DFT results

* gaseous VOCl2, name: dichlorooxovanadium: binary-encounter-Bethe (BEB) theory on Hartree-Fock orbitals with an ωB97M-V threshold (remark: not checked against measurements; its ionization threshold is unsure; Hartree-Fock's electronic state may differ from DFT's) peak total electron-impact ionization cross section 9.98 Å², electron energy at the peak of the ionization cross section 79 eV
* homogeneous gas reaction IrCl(CO)3 + H → Ir(CO)3 + HCl (abstraction by H): PBE0-D3(BJ)//ωB97X-D3(BJ) (remark: the same calculation in ωB97M-V missed its lab check on transition metals' reaction enthalpies; strong spin-orbit coupling is left out) reaction enthalpy at 298 K -43.2 kJ/mol
* (Ca, Hf)-codoped GaN in the rocksalt structure (25% and 25% of cation sites, respectively), stress-free, Ga24Ca12Hf12N48 SQS supercell, one configuration: GGA-PBEsol (remark: not checked against measurements) lattice constant a 4.537 Å
* unpassivated W(110) surface, reaction H2O → OH* + H* (dissociative adsorption), 1.13 nm² simulation cell: RPBE//r2SCAN+rVV10 (remark: r2SCAN+rVV10 missed its lab check on barriers) activation barrier (from the adsorbed state) 0.62 eV, transition-state energy (relative to the separated reactants) 0.30 eV, reverse barrier 1.59 eV
* N substituting for one Al atom at a depth of 4.7 Å in Al-terminated θ-CuAl2(001), N moves off-site on relaxation: RPBE on rescaled rev-vdW-DF2 geometries (remark: the same calculation in rev-vdW-DF2 missed its lab check on pure metals; metastable, as a structure with a displaced host atom lies lower) substitution energy (N taken from gaseous NH3 minus 3/2 H2, Al returned to solid Al) 1.37 eV
* a single Cu adatom at a close-packed step of Rh(100): transition-state theory on r2SCAN+rVV10 with PBEsol's prefactor (remark: this method missed its lab check on barriers; the program warned about an electronic state; the slab's magnetism may be an artefact) rate per path of hopping on the terrace (25 °C) 14 s⁻¹, rate per path of hopping on the terrace (100 °C) 2800 s⁻¹, rate per path of hopping on the terrace (250 °C) 1.1e+06 s⁻¹, rate per path of hopping on the terrace (400 °C) 3.2e+07 s⁻¹
* C36 TiCr2 in P63/mmc, r2SCAN structure: LAK + Boltzmann transport with a constant relaxation time (remark: the same calculation in r2SCAN missed its lab check on Hall coefficients for a constant mean free path; the mean Hall coefficient's sign depends on the scattering that is assumed) ordinary weak-field Hall coefficient at 295 K (negative if electron-like) (field along a) 0.767 ×10⁻¹⁰ m³/C, ordinary weak-field Hall coefficient at 295 K (negative if electron-like) (field along c) 4.94 ×10⁻¹⁰ m³/C, ordinary weak-field Hall coefficient at 295 K (negative if electron-like) (averaged over directions) 2.16 ×10⁻¹⁰ m³/C
* cleavage of the SiFBrI–F bond in gas-phase SiF2BrI: CCSD(T)//ωB97X-D3(BJ) (remark: not checked against measurements) bond dissociation energy at 0 K 6.59 eV
* Al substituting for Hf at the 180° domain wall on (110) in ferroelectric orthorhombic (Pca2_1) HfO2, with the tetragonal pattern reversed and the polar layers in register, charge -1, defect at (0, 0, 0) of the non-polar parent's cell, one defect per 73 Å² of wall: r2SCAN+rVV10 shortest bond of Al (at its best place at the wall) 1.85 Å, Bader charge of Al (at its best place at the wall) 2.59 e, shortest bond of Al (in its preferred domain) 1.89 Å, Bader charge of Al (in its preferred domain) 2.59 e
* tetragonal (P42/nmc) Hf0.5Zr0.5O2 with Mg on 3.12% of the cation sites and compensating vacancies on 1.56% of the O sites, stress-free, one quasi-random Zr16Hf15MgO63 cell: GGA-PBEsol (remark: the same calculation in r2SCAN+rVV10 missed its lab check) energy relative to the polar Pca21 phase 35.4 meV per formula unit
* adsorption of HfCl4 on GaAs(100)-(2×2) with As–As dimers, each bonded to one H, non-dissociative adsorption, θ = 0.78 nm⁻²: r2SCAN+rVV10 (remark: not checked against measurements) adsorption energy (negative if bound) -0.90 eV
* gas-phase reaction AlH2(SH) → AlH + H2S: transition-state theory on r2SCAN-D4//PBE0-D3(BJ) (remark: not checked against measurements) log10 of the high-pressure rate constant in s⁻¹ (200 °C) -15.3, log10 of the high-pressure rate constant in s⁻¹ (300 °C) -10.2, log10 of the high-pressure rate constant in s⁻¹ (400 °C) -6.6
* diamond cubic Si in Fd-3m, interstitial Mo, charge +1, spin 1/2, about C3v symmetry, nucleus: Si with 4 Si at 2.34 to 2.46 Å and 1 Mo at 2.44 Å, 2.44 Å from the atom with the most spin, mean of 3 alike: HSE (remark: sensitive to the k-mesh) net spin on the atom (in its Voronoi cell) 0.024 electrons, net s spin on the atom (in its PAW sphere) -0.001 electrons, net p spin on the atom (in its PAW sphere) 0.003 electrons, net d spin on the atom (in its PAW sphere) 0.003 electrons
* GaN, Ti at an interstitial site (Ti_i), charge +1, spin 3/2, about C3v symmetry, nucleus: Ti with 6 N at 2.18 to 2.38 Å and 6 Ga at 2.34 to 2.56 Å, part of the defect and with the most spin: HSE (remark: transition-metal guests' couplings missed their lab check; the ground state is unsure; much of the isotropic part may be the PAW potential's error; the orbital term is left out, and may be large) isotropic ⁴⁷Ti hyperfine coupling a 25.0 MHz
* pyridine adsorbed on bare anatase TiO2(101), coverage 0.86 per nm², intact: RPA+rSE@PBEsol//r2SCAN+rVV10 (remark: this method missed its lab check) adsorption energy (negative if bound) -1.49 eV
* amorphous Ga2O3 (a-Ga2O3), O atom (bonded to 3 Ga; 3.44 Å from the defect) at an O vacancy (charge +2; the missing O was bonded to 3 Ga; nearest metals Ga at 2.1 Å, Ga at 2.1 Å, Ga at 2.3 Å, Ga at 2.7 Å and Ga at 3.1 Å): LAK on r2SCAN geometries (remark: such values missed their lab check; a learned potential made the glass) quadrupole coupling C_Q of ¹⁷O 5.70 MHz
* zinc-blende SiGe in F-43m, interstitial B, an ordered alloy, net spin 1 μB at charge 0 and 0 μB at charge -1, in a metastable form at charge 0: r²SCAN (remark: one charge is never the lowest (negative U); this method missed its lab check) transition level above valence band (0/-1) 0.28 eV, transition level below conduction band (0/-1) 0.49 eV
* aluminum and tantalum co-doped Hf0.5Zr0.5O2, antipolar orthorhombic phase (Pbca), at 3.12% and 3.12% of cation sites, respectively, stress-free, Hf15Zr15AlTaO64 SQS supercell, one configuration: r2SCAN+rVV10 effective coordination number of Al 5.6, mean bond length of Al 1.983 Å, effective coordination number of Hf 6.8, mean bond length of Hf 2.134 Å, effective coordination number of Zr 6.8, mean bond length of Zr 2.145 Å
* clean (111) facet of Cu, reaction RuO4 → RuO3* + O* at a full inhibitor layer of diethyl sulfide (bound by Et2S → C4H9S* + ½ H2; 2.7 per nm²), less one molecule per cell,, 1.48 nm² slab cell, gas phase at 10 Pa: transition-state theory on optB88-vdW//r2SCAN+rVV10 (remark: not checked against measurements; with estimated vibrations) Arrhenius activation energy of the reaction from the adsorbed state (250 °C) 0.87 eV, log10 of the rate constant of the reaction from the adsorbed state in s⁻¹ (250 °C) 4.8, log10 of the reverse rate constant in s⁻¹ (250 °C) 9.8, log10 of the forward rate per site in s⁻¹, ignoring the reverse reaction (250 °C) 4.1
* amorphous In-Ga-Zn oxide (In:Ga:Zn = 3:1:2), O atom (bonded to 1 In, 1 Ga and 2 Zn; 2.90 Å from the defect) at an O vacancy holding one H (charge +1; as H on metal; the missing O was bonded to 2 In and 1 Ga; nearest metals Ga at 1.8 Å, In at 2.2 Å, In at 2.4 Å, Ga at 3.4 Å and Zn at 3.5 Å): HSE06 on r2SCAN geometries (remark: such values missed their lab check; a learned potential made the glass) quadrupole coupling C_Q of ¹⁷O -2.91 MHz
* Hf0.5Zr0.5O2 in the tetragonal P42/nmc structure with Sc replacing 12.5% of the cations, charge-balanced by vacancies on 3.12% of the O sites, stress-free, Hf14Zr14Sc4O62 SQS supercell, one configuration: r²SCAN (remark: not checked against measurements; the tetragonal cell has distorted in this method) shortest edge of the pseudocubic cell 5.072 Å, middle edge of the pseudocubic cell 5.094 Å, longest edge of the pseudocubic cell 5.171 Å
* Ru(0001) surface with a 1/4 ML p(2×2) oxygen adlayer in hcp hollow sites, surface Ru atom (bonded to 9 Ru, and to C of the adsorbate; 1.2 Å below the adsorbate-free surface's top heavy atom) beside the adsorbed product of the step RuCp2 → Ru(C5H5)* + C5H5*, areal coverage of 0.99 per square nanometer: RPBE ΔSCF on r2SCAN+rVV10 geometries (remark: its lab check passed, but had no case like this; the product may have lower forms) core-level Ru 3d5/2 binding energy (from the Fermi level, calibrated to one measured line) 279.68 eV, core-level Ru 3d5/2 binding-energy shift (relative to the substrate's own line) -0.31 eV
* gas-phase elimination of atomic chlorine from GaClBr2⁺ yielding GaBr2⁺: ωB97M-V//ωB97X-D3(BJ) (remark: not checked against measurements) dissociation energy at 0 K 1.35 eV
* the reaction N(CH3)2* + CH3OH* → HN(CH3)2* + CH3O* on Mo(321): harmonic transition-state theory on rev-vdW-DF2 (remark: this method missed its lab check on barriers) log10 of the forward rate constant in s⁻¹ (200 °C, per site at unit coverages) 7.2, log10 of the forward rate constant in s⁻¹ (300 °C, per site at unit coverages) 8.1, log10 of the forward rate constant in s⁻¹ (400 °C, per site at unit coverages) 8.8, log10 of the backward rate constant in s⁻¹ (300 °C, per site at unit coverages) 3.7
* thermal atomic layer deposition of Ir by sequential exposure of Ir(111) to (η⁵-C₅H₅)Ir(C₂H₄)₂ and O2, doses: 10 Pa for 2 s then 100 Pa for 10 s, with 5 s purges: a mean-field microkinetic model on rev-vdW-DF2 (worse than guessing on published processes) (remark: this model missed its lab check; the model has no sink for the precursor's carbon, so any that stays limits growth; no sign that the precursor is stable; rests on which adsorbates are assumed to crowd each other; the precursor may go on decomposing, so the real window may end far lower; the film may be impure; near this end, the outcome rests on a by-product's vapour pressure, which is very unsure; near this end, etching may be this functional's error) highest temperature of the ALD window (scanned from 50 to 400 °C) 375 °C
* low-density a-InGaZnO4 (ρ = 5.53 g/cm³), Ga atom (bonded to 4 O; 2.50 Å from the defect) at interstitial H (charge +1; as a hydroxyl; nearest metals Zn at 2.3 Å, Ga at 2.5 Å, In at 2.6 Å, Zn at 2.8 Å and In at 2.9 Å): r²SCAN (remark: such values missed their lab check; a learned potential made the glass) quadrupole coupling C_Q of ⁷¹Ga 7.1 MHz, field-gradient asymmetry η 0.69
* fluorite-type Sn2Pt in Fm-3m: RPBE + Boltzmann transport with electron-phonon scattering (remark: the same calculation in r2SCAN missed its lab check) phonon-limited resistivity at 295 K 12.8 μΩ cm, electron mean free path at 295 K, as ρλ over the phonon-limited resistivity 10.9 nm
* amorphous 1:1:4 indium-gallium-zinc oxide, Zn atom (bonded to 4 O; 3.90 Å from the defect) at an O vacancy (charge 0; the missing O was bonded to 2 In and 2 Zn; nearest metals In at 1.8 Å, In at 2.2 Å, Zn at 2.4 Å, Zn at 3.0 Å and Zn at 3.4 Å): HSE06 on r2SCAN geometries (remark: such values missed their lab check; a learned potential made the glass; it may ionize in a larger cell) quadrupole coupling C_Q of ⁶⁷Zn 19.5 MHz
* single Nb atom on freestanding pristine monolayer 1H-WSe2, at the preferred binding site: r2SCAN+rVV10 (remark: a lower state that displaces an atom of the sheet isn't counted) distance from the sheet's mid-plane 0.00 Å, Bader charge of Nb 1.27 e, Hirshfeld moment of Nb 0.18 μB, net spin moment 1 μB, shortest Nb-Se distance 2.52 Å, shortest Nb-W distance 2.55 Å
* gas-phase dissociative ionization e⁻ + AlF3(PMe3) → AlF3 + PMe3⁺ + 2 e⁻: ωB97M-V//ωB97X-D3(BJ) (remark: not checked against measurements) thermochemical threshold energy at 0 K 9.27 eV
* rupture of the Si–N linkage of Si(NHSiH3)3–NH2 (a molecular model of silicon nitride) by H3PO4 and H3O⁺ acting together in water, 3 more waters included explicitly, 1 mol dm⁻³ etchant with its components already associated, proceeds associatively: ωB97M-V/SMD//B3LYP-D4 (remark: this method missed its lab check; ωB97M-V's Si-N barriers are far below those from measured etch rates) Gibbs energy barrier at 25 °C (largest rise from the reactants or any minimum reached first) 16.3 kJ/mol, log10 of the Eyring rate per bond in s⁻¹ (25 °C, 1 mol/L of preassociated etchant) 9.9
* the second transition state in the aqueous cleavage of the Si-O bond of Si(NH2)(OH)2-OSiH3 (a cluster model of silicon oxynitride) by H3PO4, 3 further explicit waters, etchant at 1 mol/L, associative path; at this point: H transfer: B3LYP-D4/C-PCM Si-O distance (bond to the leaving group) 1.898 Å, magnitude of the imaginary frequency 263 cm-1